DFT results

Compound; Case; Functional; Remark; Initial-state Ga 1s binding-energy shift (relative to its element's mean in the defect-free film) [eV]; Initial-state Ga 1s binding-energy shift (relative to the same atom without the defect) [eV]
In-Ga-O in the amorphous phase (In:Ga at. ratio 2:1); "Ga atom (bonded to 5 O; 2.40 Å from the defect) at interstitial H (charge -1; as a hydroxyl; nearest metals Ga at 2.4 Å, In at 2.6 Å, Ga at 2.8 Å, In at 3.0 Å and In at 3.1 Å)"; DFT (r2SCAN); "not checked against measurements; a learned potential made the glass; metals trap two of the electrons, and in HSE06 such forms are almost never as stable as charge +1; without the cell's charged background, about 0.2 eV higher per unit of positive charge; with the core hole its sign may differ"; -0.21; -0.13